Computed values

compound, case, method, remark, result
amorphous SiO2 with 4.1 OH per nm², "etch step (*O)2SiF2 + HF(g) + NH3(g) → (*O)SiF3 + *OH + NH3(g) (HF breaking the Si-O back bond, with NH3 as the proton's relay), at a site where one Si atom starts bonded to F at 1.58, F at 1.58, O at 1.59, O at 1.61 Å, 1.45 nm² cell", RPBE//r2SCAN+rVV10, "not checked against measurements; one patch of a glass that a learned potential made; one site of one small amorphous model; the reference surface relaxed to a lower form; the surface is metastable, as it has a lower form", "ΔE_rxn (separated reactants → separated products) -0.14 eV; ΔE (separated reactants → separated products, best site) -0.57 eV"
wurtzite AlN with Zn on 16.7% of the cation sites and Zr on 16.7% of the cation sites, "(0001) film at 0% biaxial strain, one quasi-random Al32Zn8Zr8N48 cell, lowest unconstrained path found for polarization reversal in 48 formula units", HSE06 on r2SCAN+rVV10 geometries, -, calculated energy gap (at the transition state) 2.9 eV
a-GaZnO (Ga:Zn = 5:1), "O atom (neighbours Ga at 1.82 Å (which has 4 O), Ga at 1.90 Å (3 O), Zn at 1.98 Å (4 O); 2.97 Å from the defect) at an O vacancy with one H 2.1 Å away (charge -1; as H on metal; the missing O was bonded to 3 Ga; the metals nearest to the vacant site are Ga at 1.5 Å, Ga at 1.6 Å, Ga at 2.1 Å, Ga at 3.2 Å and Zn at 3.3 Å)", r2SCAN ΔSCF, "not checked against measurements; a learned potential made the glass; metals trap two of the electrons; without the cell's charged background, about 0.2 eV higher per unit of positive charge", core-electron binding energy shift ΔCEBE of O 1s from the O mean in the defect-free film -0.42 eV
amorphous GeS2, "reaction S-S + NH3 → S-NH2 + H-S of one molecule with one S-S bond, at one 2.06 Å bond picked as typical, with the attacked S bonded to 1 S and 1 Ge, and the leaving S to 1 S and 1 Ge at an angle of 94° to the bond, at the transition state", r2SCAN+rVV10, a learned potential made the glass; the highest of 2 saddles, imaginary frequency (rest of the glass fixed) 142 cm^-1; S(attacked)–S(leaving) distance 3.20 Å; S–N_mol distance at the attacked S 1.80 Å; distance between the attacking molecule's nitrogen and the transferring hydrogen 1.03 Å; separation between the departing sulfur and the hydrogen being transferred 4.46 Å
pentakis(dimethylamino)tantalum (PDMAT) adsorbed on the bare Ti(0001) surface, 0.84 intact molecules per nm², rev-vdW-DF2, "the program warned about an electronic state; partly dissociated, with a bond stretched by over 18%; at best metastable, as a reacted form is lower in r2SCAN+rVV10", minimum Ta-Ti distance between adsorbate Ta and surface Ti 2.91 Å
COOH adsorbate on the Mo(321) slab with a pre-existing adlayer of 2.4 Cp rings/nm², supercell area of 1.67 nm², RPBE//rev-vdW-DF2, the same calculation in rev-vdW-DF2 missed its lab check on clean surfaces; the layer has a lower arrangement that the search missed, "formation energy taking H2O(g), CH4(g) and H2(g) as reference states 1.84 eV"
hydrolytic cleavage of the silicon–oxygen bond of the SiO2 model compound Si(OH)2F-OSi(OH)3 by H2O in an aqueous medium, "associative pathway in pure water, 4 extra explicit H2O", ωB97M-V/SMD//B3LYP-D4, this method missed its lab check, E_el(reactant complex) − E_el(separated reactants) -73.0 kJ/mol; electronic energy ΔE of the first TS (formation of the silicon-oxygen bond) with the isolated reactants as zero -50.2 kJ/mol; electronic energy change from the separated reactants to the first intermediate (adduct) -54.1 kJ/mol; electronic energy ΔE of the second TS (transfer of H) measured from the separated reactants -28.1 kJ/mol; electronic energy ΔE of intermediate 2 (adduct) referenced to the free reactants -34.7 kJ/mol; ΔE_el of the H-transfer transition state TS3 vs. separated reactants -26.5 kJ/mol
β-Si3N4(0001) functionalized with 6.0 NH2 and 6.0 NH per square nanometer, "reaction B-N-H* + SiH2Cl2 → B-N-SiH2Cl* + HCl (next cycle's ligand exchange; following N-H* + BCl3 → N-BCl2* + HCl and then N-BCl2* + NH3 → N-BCl(NH2)* + HCl and then N-BCl(NH2)* + NH3 → N-B(NH2)2* + HCl; the grafted B is bonded to one NH of the surface), cell area 1.50 nm²", r2SCAN+rVV10, this method missed its lab check on barriers, "transition-state energy above the adsorbed reactants 0.46 eV; transition-state energy relative to the separated reactants -0.21 eV; reverse energy barrier from the product state before desorption 0.75 eV; overall E_a (max. rise from any state to a later state, incl. desorption) 1.20 eV"